Simulation summary

We ran PBEsol on interstitial F at the coincidence interface of RuAl(110) with Si-terminated 3C-SiC(111) (one solute atom per 1.64 nm², matched at 13:20 surface cells, rotated by 16.1°, SiC strained by 0.8% and -1.3%) (remark: not checked against measurements; an idealized interface, with no sites tried inside the SiC) and found that its most negative segregation energy from an interstitial site in bulk RuAl (negative if segregation is favoured) is -2.94 eV.